According to LAK + Landauer transport, chlorine substituted on the Cu sublattice at the symmetric (101)[010] tilt grain boundary in θ-CuAl2 (boundary loaded with 4.34 solute atoms per nm²) (remark: the same calculation in r2SCAN missed its lab check on pure metals' clean boundaries; a lower structure of the clean boundary exists; the solute changed the boundary's structure) has an excess specific resistance relative to the clean boundary of 0.307 fΩ m², a specific resistance of 0.984 fΩ m², a mean electron reflection probability of 48.5 % and a G/A (Landauer) of 0.4929 ×10¹⁵ S/m².
According to r²SCAN + Landauer transport, Mg at the Σ3(112)[1-10] symmetric tilt GB in fcc Cu (Cu-site substitution, solute areal density 3.19 nm⁻²) (remark: this method missed its lab check on pure metals' clean boundaries; may not be converged) has an excess specific resistance relative to the clean boundary of 0.047 fΩ m², a specific resistance of 0.152 fΩ m², a mean electron reflection probability of 14.6 % and a G/A (Landauer) of 0.9625 ×10¹⁵ S/m².
At the LAK + Landauer transport level, Zn substituting for Si at the (011) twin boundary in C54 TiSi2 (solute density 0.88 per nm², axis labels chosen so that a < b < c) (remark: the same calculation in r2SCAN missed its lab check on pure metals' clean boundaries; may not be converged) shows an excess specific resistance relative to the clean boundary of 0.139 fΩ m², a specific resistance of 0.953 fΩ m², a mean electron reflection probability of 37.0 % and a G/A (Landauer) of 0.3878 ×10¹⁵ S/m².
At the r²SCAN + Landauer transport level, O impurity on an interstitial site at the 35.4° Σ27 (1 -4 1)/(-11 -4 5) asymmetric boundary in bcc W (stability rank 29 (of 88 sites, from the most stable down) by ML interatomic potential, 0.78 solute atoms per nm² of area) (remark: this method missed its lab check on pure metals' clean boundaries; the solute changed the boundary's structure) shows an excess specific resistance relative to the clean boundary of 0.075 fΩ m², a specific resistance of 1.53 fΩ m², an average electron reflection coefficient, incident from the (1 -4 1) grain of 57.2 %, an average electron reflection coefficient, incident from the (-11 -4 5) grain of 56.2 % and a G/A (Landauer) of 0.3710 ×10¹⁵ S/m².
At the PBEsol + Landauer transport level, P at the Σ5 [001] symmetric tilt grain boundary with (210) boundary plane in fcc Rh (interstitial solute, 3.1×10¹⁴ atoms/cm²) (remark: the same calculation in r2SCAN missed its lab check on pure metals' clean boundaries; may not be converged) shows an excess specific resistance relative to the clean boundary of 0.070 fΩ m², a specific resistance of 0.387 fΩ m², a mean electron reflection probability of 47.6 % and a G/A (Landauer) of 1.228 ×10¹⁵ S/m².
According to LAK + Landauer transport, Ta at the Σ5 (210)[001] symmetric tilt grain boundary in fcc Ir (substituting for Ir, 1.21 solute atoms per nm²) (remark: the same calculation in r2SCAN missed its lab check on pure metals' clean boundaries; may not be converged) has an excess specific resistance relative to the clean boundary of 0.081 fΩ m², a specific resistance of 0.566 fΩ m², a mean electron reflection probability of 53.3 % and a G/A (Landauer) of 0.9429 ×10¹⁵ S/m².
According to PBEsol + Landauer transport, substitutional S (Ni site) at the (110) twin boundary of NiSi in the MnP structure (boundary loaded with 2.94 solute atoms per nm²) (remark: the same calculation in r2SCAN missed its lab check on pure metals' clean boundaries; may not be converged) has an excess specific resistance relative to the clean boundary of 0.64 fΩ m², a specific resistance of 1.79 fΩ m², a mean electron reflection probability of 52.4 % and a G/A (Landauer) of 0.2932 ×10¹⁵ S/m².
At the PBEsol + Landauer transport level, Ti at the Σ7 (21-30)[0001] symmetric tilt grain boundary in hcp Ru (Ru-site substitution, solute areal density 3.28 nm⁻²) (remark: the same calculation in r2SCAN missed its lab check on pure metals' clean boundaries; may not be converged) shows an excess specific resistance relative to the clean boundary of 0.114 fΩ m², a specific resistance of 0.694 fΩ m², a mean electron reflection probability of 50.3 % and a G/A (Landauer) of 0.7244 ×10¹⁵ S/m².
At the PBEsol + Landauer transport level, oxygen at a Σ7 (321)[-111] symmetrical tilt grain boundary in body-centered cubic molybdenum (interstitial solute, 2.69×10¹⁴ atoms/cm²) (remark: the same calculation in r2SCAN missed its lab check on pure metals' clean boundaries; may not be converged) shows an excess specific resistance relative to the clean boundary of 0.142 fΩ m², a specific resistance of 0.881 fΩ m², a mean electron reflection probability of 52.0 % and a G/A (Landauer) of 0.5905 ×10¹⁵ S/m².
At the r²SCAN + Landauer transport level, substitutional Al on the Rh site at the 52.2° Σ75 (3 -4 0)/(2 -11 10) asymmetric grain boundary in CsCl-type RhAl (lowest-energy configuration found, 3.01 antisites/nm²) (remark: this method missed its lab check on pure metals' clean boundaries; includes any change in the boundary's own structure) shows an excess specific resistance relative to the clean boundary of -0.61 fΩ m².
According to r²SCAN + Landauer transport, Co occupying Mo sites at a symmetric tilt boundary in C11b MoSi2 (boundary plane (112), tilt axis [1-10]) (boundary loaded with 4.89 solute atoms per nm²) (remark: this method missed its lab check on pure metals' clean boundaries; the functionals differ widely on the added resistance; may not be converged; sensitive to the cell, as the crystal has few channels) has an excess specific resistance relative to the clean boundary of 1.1 fΩ m², a specific resistance of 16.0 fΩ m², a mean electron reflection probability of 67.5 % and a G/A (Landauer) of 0.04230 ×10¹⁵ S/m².
At the LAK + Landauer transport level, Mg on the Sc site at the Σ5 (210)[001] symmetric tilt grain boundary of L1_2 Al3Sc (boundary loaded with 0.89 solute atoms per nm²) (remark: the same calculation in r2SCAN missed its lab check on pure metals' clean boundaries; may not be converged) shows an excess specific resistance relative to the clean boundary of 0.25 fΩ m², a specific resistance of 1.81 fΩ m², a mean electron reflection probability of 51.0 % and a G/A (Landauer) of 0.2814 ×10¹⁵ S/m².
According to LAK + Landauer transport, S substituting for Ni at the Σ3 (112)[1-10] symmetric tilt grain boundary in CsCl-type NiAl (1.24 solute atoms per nm²) (remark: the same calculation in r2SCAN missed its lab check on pure metals' clean boundaries; may not be converged) has an excess specific resistance relative to the clean boundary of 0.255 fΩ m², a specific resistance of 0.561 fΩ m², a mean electron reflection probability of 37.0 % and a G/A (Landauer) of 0.6592 ×10¹⁵ S/m².
According to r²SCAN + Landauer transport, the CsCl-type RuAl Σ3 (112)[1-10] symmetric tilt boundary with interstitial N (boundary loaded with 2.29 solute atoms per nm²) (remark: this method missed its lab check on pure metals' clean boundaries) has an excess specific resistance relative to the clean boundary of 0.288 fΩ m², a specific resistance of 0.943 fΩ m², a mean electron reflection probability of 56.3 % and a G/A (Landauer) of 0.5973 ×10¹⁵ S/m².
At the PBEsol + Landauer transport level, Cl substituting for Co at the Σ3 (112)[1-10] symmetric tilt grain boundary in fluorite CoSi2 (boundary loaded with 0.96 solute atoms per nm²) (remark: the same calculation in r2SCAN missed its lab check on pure metals' clean boundaries; may not be converged) shows an excess specific resistance relative to the clean boundary of 0.34 fΩ m², a specific resistance of 1.94 fΩ m², a mean electron reflection probability of 61.4 % and a G/A (Landauer) of 0.3157 ×10¹⁵ S/m².